Simulation summary

We ran revPBE on Al2C4Ti3W3 in P3m1 and found that its DOS near E_F (about ±0.4 eV) is 0.460 states/eV per atom.